First-principles data

SrLaFe9Pt3InSb36 [P3], (20-21) surface, no spin; r2SCAN meta-GGA; surface energy 0.89 J/m2